Simulation summary

When trigonal barium disilicide (space group P-3m1, #164) (-1% uniaxial strain along [1-100]) is calculated with WC, the density of states within about 0.2 eV of the Fermi energy is 0.326 states/eV per atom, the avg. Fermi velocity v_F is 5.699 10⁵ m/s, the ΔE vs. the undeformed cell is 0.756 meV atom⁻¹ and the uniaxial tensile stress (negative in compression) is -0.897 GPa.

We ran DFT-PBEsol on AlMoNb2 (space group Immm, #71) and found that its density of states within about 0.2 eV of the Fermi energy is 0.837 states/eV per atom and its avg. Fermi velocity v_F is 3.057 10⁵ m/s.

When GaRh2W (space group I4/mmm, #139) is calculated with DFT (r2SCAN), the density of states within about 0.2 eV of the Fermi energy is 0.670 states/eV per atom and the avg. Fermi velocity v_F is 3.488 10⁵ m/s.

When C2N2TaTi3 (space group R-3m, #166) (+2.25% biaxial strain in the (10-10) plane) is calculated with SG4, the density of states within about 0.2 eV of the Fermi energy is 0.361 states/eV per atom.

We ran r2SCAN+SOC on Al3La2Pd4Si (space group P-4m2, #115) (+2.4% biaxial strain in the (100) plane) and found that its density of states within about 0.2 eV of the Fermi energy is 0.592 states/eV per atom, its ΔE vs. the undeformed cell is 11.20 meV atom⁻¹ and its mean biaxial stress (tension positive) is 3.886 GPa.

When bcc germanium is calculated with hybrid DFT (HSE06), the density of states within about 0.2 eV of the Fermi energy is 0.443 states/eV per atom and the avg. Fermi velocity v_F is 17.74 10⁵ m/s.

We ran PBEsol+SOC on Co3Cu2NiPd2 (space group P-4m2, #115) and found that its density of states within about 0.2 eV of the Fermi energy is 1.193 states/eV per atom, its largest local magnetic moment (spin contribution) is 1.810 μB and its largest orbital moment magnitude on any atom is 0.118 μB.

We ran DFT-PBEsol on Cu7Pd2 (space group P-31m, #162) (on the lattice of Ni7Pd2) and found that its density of states within about 0.2 eV of the Fermi energy is 0.352 states/eV per atom.

When CMo2PrSi2 (space group P4/mmm, #123) (-0.75% biaxial strain in the (001) plane) is calculated with DFT-PBEsol, the density of states within about 0.2 eV of the Fermi energy is 0.507 states/eV per atom, the ΔE vs. the undeformed cell is 2.578 meV atom⁻¹ and the mean biaxial stress (tension positive) is -3.472 GPa.

When Ba2FeGe3Ir4 (space group P-4m2, #115) is calculated with LAK, the density of states within about 0.2 eV of the Fermi energy is 0.396 states/eV per atom, the spin polarization near the Fermi level is -9.60 % and the largest local magnetic moment (spin contribution) is 3.375 μB.

We ran DFT-PBEsol on SnV4W4 (space group Imm2, #44) (at 2 GPa) and found that its density of states within about 0.2 eV of the Fermi energy is 0.950 states/eV per atom.

When Ir2LaZn2 (space group I4/mmm, #139) (+5.4% shear strain between [100] and [001]) is calculated with BLYP, the density of states within about 0.2 eV of the Fermi energy is 0.432 states/eV per atom, the ΔE vs. the undeformed cell is 3.219 meV atom⁻¹ and the shear stress τ is 0.952 GPa.